Simulation summary

When RuO4 on O-precovered W(110) (half monolayer, threefold hollows, 2×1 periodicity) (coverage 0.88 per nm², reacted: split into RuO2 (on W) and 2 × O (on W), 2 Ru-O bonds opened) is calculated with r2SCAN+rVV10 (remark: not checked against measurements; other products may be lower), the reactive adsorption energy E_ads vs. gas-phase adsorbate (more negative = stronger binding) is -10.00 eV.

When a Zn atom (bonded to 4 O; 3.09 Å from the defect) at interstitial H (charge -1; as a hydroxyl; nearest metals Ga at 2.4 Å, In at 2.5 Å, Zn at 2.7 Å, In at 2.9 Å and In at 3.0 Å) in a-InGaZnO4 (low density, 4.75 g/cc) is calculated with r²SCAN (remark: such values missed their lab check; a learned potential made the glass; metals trap two of the electrons, and in HSE06 such forms are almost never as stable as charge +1), the zinc-67 quadrupolar coupling C_Q is 30.7 MHz and the quadrupole asymmetry parameter η is 0.04.

We ran r2SCAN+rVV10 on the reaction [C2H3O2]* + Hf(NMe2)4 → NMe2* + [C2H3O2]Hf(NMe2)3 (Hf(NMe2)4 = tetrakis(dimethylamido)hafnium) at a full inhibitor layer of acetic acid (bound by AcOH + OH* → C2H3O2* + H2O; 3.4 per nm²), less one molecule per cell, on amorphous WO3 with 4.1 OH/nm² (model of the native oxide on W) (1.46 nm² supercell) (remark: not checked against measurements; may be too low, as electrons probably enter the slab's coarsely sampled conduction band; one patch of a glass that a learned potential made) and found that its reaction energy to the adsorbed products, relative to the separated reactants is -1.88 eV and its net reaction energy with reactants and products at infinite separation is -1.17 eV.

When the reaction Ge2H6 → Ge2H5* + H* (with the H going to the surface's O, opening one of the surface's Si-O bonds) on dehydrated amorphous SiO2 with 1.4 free OH groups per nm² and strained, exposed Si atoms (1.45 nm² supercell) is calculated with ωB97M-V//r2SCAN+rVV10 (remark: r2SCAN+rVV10 missed its lab check on barriers; one patch of a glass that a learned potential made; the slab has a lower form), the ΔE‡ (from the adsorbed state) is 1.63 eV and the transition-state energy relative to the separated reactants is 1.04 eV.

When a surface O atom (bonded to H and Zr, and to Hf of the adsorbate; 0.9 Å above the adsorbate-free surface's top heavy atom) beside intact adsorbed HfCl4 on hydroxylated (-111) face of monoclinic-phase ZrO2 bearing 4.5 bridging OH groups per square nanometer (0.75 nm⁻² coverage) is calculated with PBEsol ΔSCF on r2SCAN+rVV10 geometries (remark: its lab check passed, but had no case like this; a bond of the surface opens), the binding energy E_b of the oxygen 1s level with respect to the vacuum level of the surface without adsorbates (calibrated to one measured line) is 536.59 eV and the O 1s BE shift from the substrate signal is 1.76 eV.

We ran RPBE + transition-state theory with r2SCAN vibrations on the Au vacancy on Al/Au-terminated fluorite AuAl2(110) (ideal bulk termination) (remark: the same calculation in r2SCAN missed its lab check on pure metals' adatoms; its lowest form is Al vacancy plus Al on Au's site; a lower path may exist; may depend on the cell's size; this ideal face wouldn't be stable in equilibrium) and found that its log10[D_d (cm²/s)] across [-110] at T = 300 °C is -12.1, its log10(δD_s / cm³ s⁻¹) at 100 °C across [-110], stoichiometric crystal is -37.8, its log10(δD_s / cm³ s⁻¹) at 300 °C across [-110], stoichiometric crystal is -27.1 and its log10(δD_s / cm³ s⁻¹) at 400 °C across [-110], stoichiometric crystal is -24.2.

When Ru on the Al sublattice at the Σ5 (310)[001] symmetric tilt GB of Cu3Au-type Al3Sc (segregation site: most open Al, boundary area per solute atom = 1.06 nm²) is calculated with r²SCAN (remark: not checked against measurements), the E_seg vs. substitutional solute in bulk Al3Sc (E_seg < 0: segregation favored) is -0.01 eV.

When Ga-site Zn at the (111) ISF in gallium phosphide (F-43m) (charge state -1) is calculated with HSE06 on r2SCAN geometries (VASP) (remark: not checked against measurements; uncertain by about 0.005 eV from the potential step across the fault), the dopant segregation energy at the site closest to the fault plane, taken from the side of the polar fault with the lower dopant energy, negative values meaning segregation is favored is 0.002 eV and the dopant segregation energy at the most favorable site near the fault, taken from the side of the polar fault with the lower dopant energy, negative values meaning segregation is favored is -0.004 eV.

We ran transition-state theory on PBEsol with r2SCAN+rVV10's prefactor on an individual Cu atom on an uncovered GaAs(110) substrate (remark: the same calculation in r2SCAN+rVV10 missed its lab check on barriers; the adatom is metastable, as it's lower once it enters or rearranges the surface; only a scale, as the barrier is under 3 kT) and found that its site-to-site jump frequency per path along the easiest direction at 100 °C is 2.1e+11 s⁻¹, its site-to-site jump frequency per path along the easiest direction at 250 °C is 4.2e+11 s⁻¹ and its site-to-site jump frequency per path along the easiest direction at 400 °C is 6.2e+11 s⁻¹.

We ran ωB97M-V//ωB97X-D3(BJ) on the gas-phase dissociation ZrCl3(OSiMe3)⁻ → ZrCl2(OSiMe3)⁻ + Cl (remark: not checked against measurements) and found that its dissociation energy D_0 is 5.08 eV.

When an O atom (bonded to 3 In and 1 Ga; 3.79 Å from the defect) at an O vacancy holding one H (charge +1; as H on metal; the missing O was bonded to 3 In; nearest metals In at 2.0 Å, In at 2.1 Å, In at 2.2 Å, In at 3.7 Å and In at 3.7 Å) in amorphous In-Ga-O with In:Ga = 3:1 is calculated with LAK on r2SCAN geometries (remark: such values missed their lab check; a learned potential made the glass), the NQCC C_Q for ¹⁷O is 2.24 MHz.

When layered hexagonal Al0.67Sc0.33N (layers constrained to be planar) doped with 6.25% Zn on the cation sublattice and charge-compensated by 2.08% vacancies on the N sublattice (zero pressure, one Al29Sc16Zn3N47 SQS) is calculated with PBEsol (remark: not checked against measurements), the energy relative to the wurtzite phase is 44.4 meV per formula unit.

When an In atom (neighbours O at 2.10, 2.12, 2.19, 2.19 and 2.29 Å; nearest metal Zn at 3.01 Å; 3.67 Å from the defect) at an O vacancy (charge +1; the missing O was bonded to 4 In; nearest metals In at 1.9 Å, In at 2.1 Å, In at 2.4 Å, In at 2.9 Å and In at 3.7 Å) in amorphous In-Zn-O with In:Zn = 5:1 is calculated with r²SCAN (remark: a learned potential made the glass; it may ionize in a larger cell; this form is never the stable one in HSE06), the l = 0 component of the spin population in the atom's PAW augmentation sphere is 0.002 electrons, the p-projected spin density integrated over the atomic PAW sphere is 0.000 electrons and the net spin of d character in the atom's projector augmented-wave sphere is 0.000 electrons.

When SiMe2(NMe2)2 adsorbed on bare monoclinic HfO2(-111) (coverage 0.76 per nm², intact) is calculated with HSE06-D3//r2SCAN+rVV10 (remark: not checked against measurements; at best metastable, as a reacted form is lower in r2SCAN+rVV10), the adsorbate binding energy E_b (more negative = stronger binding) is -1.91 eV.

When perovskite-type SrTiO3 in which carbon replaces 1 of the titanium atoms in 4 formula units (stress-free, space group P1, pseudocubic axes a ≤ b ≤ c) is calculated with PBEsol (remark: not checked against measurements), the lattice parameter a is 3.899 Å, the b-axis length is 3.932 Å, the unit cell parameter c is 3.934 Å, the V/f.u. is 60.24 Å³, the average inter-octahedral bond angle at the shared anions is 158.8 degrees and the maximum angular distortion of the unit cell from 90° is 2.2 degrees.

When the cyclo-C(CCH2)CHCHCHCH adsorption structure on IrAl(110) with Al/Ir surface termination is calculated with rev-vdW-DF2 (remark: this method missed its lab check on binding energies), the ΔG of adsorption at 200 °C and a pressure of 10 Pa, harmonic adsorbate model is -1.51 eV, the ΔG of adsorption at 300 °C and a pressure of 10 Pa, harmonic adsorbate model is -1.19 eV and the ΔG of adsorption at 400 °C and a pressure of 10 Pa, harmonic adsorbate model is -0.87 eV.

We ran B2GP-PLYP-D3(BJ)//ωB97X-D3(BJ) on the gas-phase dissociative ionization e⁻ + Hf(CH2SiMe3)Cl3 → Hf(CH2SiMe3)Cl2 + Cl⁺ + 2 e⁻ (remark: not checked against measurements) and found that its thermochemical onset at 0 K is 18.33 eV.

We ran RPBE//rev-vdW-DF2 on the reaction CCHCH2CCCH2CH2CO* + O* → CCHCHCCCH2CH2CO* + OH* on Ru(0001) and found that its activation energy relative to the separately adsorbed reactants is 1.52 eV.

We ran LAK + defect scattering theory on off-center B_Ni in nickel monosilicide (Pnma) (remark: not checked against measurements) and found that its isotropic average of the dilute-limit defect resistivity per at.% is 30.9 μΩ cm per at.%.

We ran PBEsol on rescaled r2SCAN geometries on a free-standing (111) nanofilm (thickness 0.73 nm) of molybdenum (Im-3m) (8 atomic planes, ordered array of 5.8 H adatoms per nm² on the upper surface, at 300 K, current flow in the [1-21] direction) (remark: not checked against measurements) and found that its Sharvin conductance per unit width with E_F shifted by -0.2 eV is 5.96 G₀/nm, its Sharvin conductance per unit width with E_F shifted by -0.1 eV is 5.58 G₀/nm, its Sharvin conductance per unit width with E_F shifted by +0.1 eV is 5.23 G₀/nm and its Sharvin conductance per unit width with E_F shifted by +0.2 eV is 4.63 G₀/nm.

We ran RPBE on r2SCAN+rVV10 geometries on a polar Pca2_1 Hf0.5Zr0.5O2(001) slab between the N faces of two NbN(111) electrodes shorted together (thickness: 8 cation planes, alloy: ordered, electrodes: NbN (B1) strained to the film, model: abrupt single-domain, P reference: cubic fluorite) (remark: not checked against measurements; an electrode reconstructed) and found that its out-of-plane electric field E_film (negative if opposed to the polarization P) is 7.4 MV/cm.

When the third TS of the aqueous SiF3-OSiH3 + NH3 reaction (Si-O bond-breaking pathway, cluster model of SiO2) (3 further explicit waters, etchant at 1 mol/L, associative path; at this point: 2 H transfers) is calculated with B3LYP-D4/C-PCM, the interatomic distance r(Si-O) for the bond to the departing group is 1.841 Å and the unsigned wavenumber of the imaginary mode is 540 1/cm.

When the reaction Rh(acac)(CO)2(g) + 1/2 H2(g) → Rh(s) + CH3CCH(g) + CH2CO(g) + 2 CO(g) + H2O(g) (acac: acetylacetonate) is calculated with r2SCAN+rVV10//rev-vdW-DF2 (remark: this method missed its lab check, putting depositions too far uphill), the electronic energy of reaction is 4.76 eV, the reaction Gibbs energy at 200 °C with all gaseous species at partial pressures of 1 bar is 1.83 eV, the reaction Gibbs energy at 300 °C with all gaseous species at partial pressures of 1 bar is 1.27 eV and the reaction Gibbs energy at 400 °C with all gaseous species at partial pressures of 1 bar is 0.71 eV.

We ran HSE06 on Be substitutional at the Sn site of freestanding single-layer 1T-SnS2 (remark: a lower bound, as the guest's own compounds aren't counted; not checked against measurements) and found that its E^f[D^0] at the Sn-rich limit, with hcp Be as the Be reservoir is 0.94 eV and its E^f[D^0] at the S-rich limit, with hcp Be as the Be reservoir is -0.42 eV.

When the gas-phase dissociation SeH(OMe) → SeH + OCH3 is calculated with CCSD(T)//ωB97X-D3(BJ) (remark: not checked against measurements), the ΔE_diss(0 K) is 2.18 eV.

We ran PBEsol on HSE06 geometries on a N interstitial (N_i) in 3C-silicon carbide (3C polytype, charge 0, spin 1/2, about C2v symmetry, nucleus: C with 4 Si at 1.90 to 1.92 Å, 3.08 Å from the atom with the most spin, mean of 2 alike) and found that its ¹³C isotropic hyperfine parameter a_iso is 5.99 MHz, its dipolar ¹³C hyperfine coupling constant T (A∥ = a_iso + 2T) is 1.05 MHz and its N↑ − N↓ in the atom's Voronoi cell is 0.010 electrons.

We ran rev-vdW-DF2//r2SCAN+rVV10 on the reaction O(surface) + F2(g) → 2 F(surface) + 1/2 O2(g) on initially bare wurtzite ZnO(10-10) with 1.5 × 10¹⁴ O cm⁻² each replaced by 2 F (1.34 nm² surface cell) (remark: not checked against measurements) and found that its mean energy change of the reaction on going from zero to this coverage is -4.50 eV.

When C2O4²⁻ coordination to aqueous [Al(C2O4)(H2O)4]⁺ forming [Al(C2O4)2(H2O)2]⁻ with loss of 2 H2O (ligand, in any protonation state: oxalate) is calculated with DLPNO-CCSD(T)/CBS//B3LYP-D4 plus ωB97M-V/SMD solvation with no outer waters (remark: the same calculation in ωB97M-V/SMD missed its lab check; the method's mean absolute error on like measurements is 9.5 log units), the decadic logarithm of the complexation constant at 25 °C is 21.1.

We ran HISS + transition-state theory with a kT/h prefactor on a regular O atom near the interface of amorphous HfO2 on amorphous InGa3Zn2O8 (0.1 Å into the amorphous HfO2 from interface 2, total charge +1, reaction: O-H → H on another O, sought towards the channel's middle) (remark: one path at one site in one model; not checked against measurements) and found that its common logarithm of the zero-point-corrected back-reaction rate in s⁻¹ at 125 °C is 7.0 and its common logarithm of the zero-point-corrected back-reaction rate in s⁻¹ at 400 °C is 9.6.

We ran PBEsol on wurtzite Ga0.75Sc0.25N with B on 16.7% of the cation sites (stress-free, one quasi-random Ga28Sc12B8N48 cell) (remark: not checked against measurements) and found that its stiffened longitudinal acoustic velocity along c is 7.37 km s⁻¹.

When a complex of a vacant O site and a vacant O site (VO–VO) in zircon-type hafnium silicate (charge +1, spin 1/2, about C2v symmetry, nucleus: Hf with 7 O at 2.03 to 2.25 Å, 3.67 Å from the atom with the most spin, mean of 2 alike) is calculated with r2SCAN on HSE06 geometries (remark: hardly checked against measurements for such a metal; the orbital term is left out, and may be large; the isotropic part lacks core polarization), the ¹⁷⁷Hf Fermi contact hyperfine interaction is 37.4 MHz and the dipolar ¹⁷⁷Hf hyperfine coupling constant T (A∥ = a_iso + 2T) is 4.98 MHz.

When the aqueous cleavage of the Si-N bond of Si(NH2)2F-NHSiH3 (a cluster model of silicon nitride) by H3PO4 with H3O⁺ (3 further explicit waters, etchant at 1 mol/L, its parts already together, associative path) is calculated with r2SCAN-D4/SMD//B3LYP-D4 (remark: this method missed its lab check; in ωB97M-V/SMD it lies below a neighboring minimum, so is no barrier from that side), the G_rel of the 1st TS (forming Si–O bond, 25 °C, zero at separated reactants) is -18.3 kJ mol⁻¹ and the ΔG (separated reactants → TS5, H transfer, T = 25 °C) is -131.2 kJ mol⁻¹.